Simulation summary

At the r2SCAN+rVV10 level, InSiAs [Imm2] shows a crystallographic density Dx of 4.80 g/cm³, an energy relative to competing phases of 93 meV atom⁻¹ and a cohesive energy Ec of 3.66 eV/atom. According to r2SCAN meta-GGA, B2 TiZn [Pm-3m] has a shear modulus of 60 GPa and a Young's modulus E of 155 GPa.